Simulation summary

With r2SCAN+rVV10, we obtain for the 151Eu Mössbauer spectrum of Eu2GeSe4 (space group P21) a mean isomer shift δ with respect to EuF$_{3}$ of -12.3 mm/s.
Calculations on triclinic C$_{13}$H$_{14}$CuN$_{4}$O$_{2}$S (space group P-1, No. 2) with HSE06 yield a computed energy gap of 2.15 eV.
With r2SCAN+rVV10, we obtain for orthorhombic VAuK$_{2}$Se$_{4}$ (space group Fddd, No. 70) an E_above_hull of 13 meV per atom, a cohesive energy of 3.62 eV atom⁻¹, a mass per unit volume of 4.82 g/cm³ and a ΔH$_{f}$ (incl. SOC) of -0.950 eV atom⁻¹.
With r2SCAN+U, we obtain for UMoO5 (space group Pcca) an electron mass parallel to the b-axis of 8.0 m_0 and an electron m* (∥ a) of 8.7 m_0.
With r²SCAN, we obtain for orthorhombic CuRhLa (space group Imma, No. 74) a formation energy from the elements of -0.50 eV atom⁻¹.
With r2SCAN+U, we obtain for orthorhombic MoSrCsF$_{6}$ (space group Imma, No. 74) a CBM effective mass of 1.30 m_0.
With r²SCAN, we obtain for SrRhV2O8 (space group P-3m1) a local magnetic moment on Rh of 0.46 μ_B.
Calculations on tetragonal Pd$_{3}$Zr$_{2}$Sc (space group P4/mmm, No. 123) with r²SCAN yield an interband ε$_{2}$ at 3 eV of 5.4 and an interband ε$_{2}$ at 5 eV of 13.
With r²SCAN, we obtain for monoclinic VZnBiO$_{5}$ (space group P2$_{1}$/c, No. 14) a ΔE(VB1–VB2) of 0.00 eV.
With HSE06, we obtain for monoclinic RhFeAs (space group P2$_{1}$/m, No. 11) a computed energy gap of 0.00 eV.
With r²SCAN, we obtain for LiAuF6 (space group R-3) an Au 5d orbital occupancy per atom of 7.9, a VBM-referenced center of mass of the occupied Au 5d partial DOS of -5.11 eV, a F 2p orbital occupancy per atom of 5.5 and a VBM-referenced center of mass of the occupied F 2p partial DOS of -2.18 eV.
Calculations on Ca7HfN6 (space group Ibam) with r²SCAN yield a CBM effective mass of 0.43 m_0.